Calculations on the (11-20) surface plane of trigonal ordered Hf1.5Zr0.5BiP (P3m1) (9.5 Å film) with HSEsol yield a calculated band gap E_g of 0.00 eV. With PBEsol, we obtain for the (010) surface plane of monoclinic NdH2O2Cl (P21/m) (3.8 Å film) a largest atomic spin magnetic moment of 2.876 μ_B. With AM05, we obtain for a 2D sheet of YFBr2 an ionization energy of 7.06 eV. With r²SCAN+D3(BJ), we obtain for a 2D sheet of monoclinic UB2O6 (C2) (3 layers) an electron affinity χ of 5.57 eV. With HSE06, we obtain for the (100) surface plane of orthorhombic GaS (Pnnm) (10.4 Å film) (remark: doubtful: it includes the strain energy of another functional's geometry) a specific surface energy of 0.15 J m-2. Calculations on SrNi3Si2 (P63/mmc) with mBEEF yield a density of states N(E) averaged over approximately E_F ± 0.4 eV of 0.440 states/eV per atom. Calculations on rhombohedral Ag2CaLi2P2 (R-3m) with AM05 (remark: doubtful: it includes the strain energy of another functional's geometry) yield a heat of formation of -0.62 eV/atom. With r²SCAN+SOC, we obtain for Cu8SiGe (P4/m) a V/N of 11.9 A^3/atom. With HSE12, we obtain for the (100) surface plane of orthorhombic GaCsBr4 (Pnma) (6.1 Å film) a calculated band gap E_g of 5.58 eV. Calculations on Hf substituting for Zr in ZrIr5P (P4/mmm) (1 in 4) with PBEsol+SOC yield a density of states N(E) averaged over approximately E_F ± 0.4 eV of 0.611 states/eV per atom. Calculations on rhodium on the gallium site (site 2 of 2) in monoclinic Ga4CaO7 (C2/c) (1 in 8) with r²SCAN yield an a-axis length of 13.21 Å, a unit-cell parameter b of 9.066 Å, a cell parameter along the c axis of 5.642 Å, a mean dopant-site bond length (CN = 4) of 1.963 Å and a relative change in mean atomic volume of 0.897 %. With r²SCAN, we obtain for a neutral vacancy on the ruthenium sublattice (next to 5 Rh and 7 Ru) in hexagonal Rh3Ru4 (P63/m) (28-atom cell) an average outward relaxation of the first-neighbor shell around the defect of -0.020 Å and a displacement d_max of the most displaced host atom of 0.044 Å. Calculations on yttrium on the calcium site in tetragonal Pd3MgCa2Sb4 (P-4m2) (1 in 8) with PET-OMat-S (machine-learned potential) yield a substitution energy of 0.04 eV. Calculations on cobalt on the iron site in cubic Fe2MnSi (Fm-3m) (1 in 16) with HSE06 (remark: doubtful: it includes the strain energy of another functional's geometry) yield a substitution energy of -2.22 eV. With r²SCAN, we obtain for tetragonal AlAg8 (I4/mmm) a theoretical density of 9.642 g cm⁻³, an average nearest-neighbor distance ⟨d_NN⟩ of 2.844 Å, an a-axis length of 8.642 Å, a cell parameter along the c axis of 4.104 Å and a mean interatomic distance between silver and its 12 nearest neighbouring atoms of 2.891 Å. With HSE12s, we obtain for the (10-11) surface plane of rhombohedral Pd2V2C (R-3m) (4.9 Å film) a calculated band gap E_g of 0.00 eV. With HSE06, we obtain for the (010) surface of Ba3Sc2Bi4 (C2/m) (9.9 Å film) a calculated direct band gap of 0.668 eV. Calculations on monoclinic ordered Zr0.75Ti0.25N (C2/m) with r²SCAN yield a density of states N(E) averaged over approximately E_F ± 0.4 eV of 0.376 states/eV per atom. Calculations on the (110) surface plane of cubic Tl2PdCl6 (Fm-3m) (13.7 Å film) with HSE03 yield an electron affinity χ of 5.74 eV. Calculations on a neutral vacancy on the titanium sublattice (7-fold site) in monoclinic ordered Zr0.5Ti0.5Si0.5Ge0.5 (Pm) (32-atom cell, from the pure elements) with PBEsol yield a formation energy E_f of 2.73 eV. With MACE-MPA-0+D3(BJ) (machine-learned potential), we obtain for antimony on the cadmium site (next to 3 S and 1 Te) in trigonal Zn4Cd2S3Te3 (P3m1) (1 in 8) a substitution energy of 1.91 eV. Calculations on the (010) surface plane of monoclinic InPt2Sr2 (C2/c) (8.9 Å film) with HSE06 (remark: doubtful: it includes the strain energy of another functional's geometry) yield a specific surface energy of 0.93 J m-2. With r²SCAN, we obtain for tetragonal ZnAg2Sc (P4mm) a V/N of 17.7 A^3/atom. With r²SCAN, we obtain for the (0001) surface plane of trigonal Sn2Ir2Zn (P-3m1) (11.0 Å film) a workfunction of 4.40 eV. Calculations on Mg3Pt2Sn2 (P63/mmc) with HSEsol yield a density of states N(E) averaged over approximately E_F ± 0.4 eV of 0.265 states/eV per atom. With r²SCAN, we obtain for zirconium on the titanium site in h-Al2Ti (1 in 12) an a-axis length of 3.929 Å, a unit-cell parameter b of 12.15 Å, a cell parameter along the c axis of 3.997 Å, a mean dopant-site bond length (CN = 12) of 2.873 Å and a relative change in mean atomic volume of 1.237 %. With r²SCAN, we obtain for manganese on the iron site in tetragonal Al8Fe4Hf (I4/mmm) (6.25% Mn) a density of states N(E) averaged over approximately E_F ± 0.4 eV of 0.441 states/eV per atom, a spin polarisation in the vicinity of the Fermi level of -24.53 %, a total magnetic moment per cell of 25.87 μ_B and a largest atomic spin magnetic moment of 2.472 μ_B. With HSE06, we obtain for monoclinic BiSbGe2O7 (C2) a mean interatomic distance between bismuth and its 6 nearest neighbouring atoms of 2.369 Å and a mean interatomic distance between antimony and its 6 nearest neighbouring atoms of 2.304 Å. Calculations on lead on a lattice site in bcc V (1 in 54) with r²SCAN yield a density of states N(E) averaged over approximately E_F ± 0.4 eV of 1.445 states/eV per atom. Calculations on a neutral vacancy on the oxygen sublattice (next to 2 Ti) in orthorhombic IrTi2CaO8 (Cmmm) (24-atom cell, from the pure elements) with rev-vdW-DF2 (remark: doubtful: it includes the strain energy of another functional's geometry) yield a formation energy E_f of 1.09 eV. With HSE06, we obtain for a neutral silicon interstitial in alpha-cristobalite SiO2 (P41212) (24-atom cell) a calculated largest spacing between adjacent energy levels near the Fermi level of 3.043 eV and a calculated energy separation between the highest filled and lowest empty states of 2.434 eV. Experimentally, undoped SiO2 (quartz, P3121) has a band gap of 9.0 eV (approximate). With HSE06, we obtain for neutral hydrogen in an interstitial position in orthorhombic AlInCaS4 (Cmcm) (28-atom cell) a calculated largest spacing between adjacent energy levels near the Fermi level of 1.650 eV and a calculated energy separation between the highest filled and lowest empty states of 0.000 eV.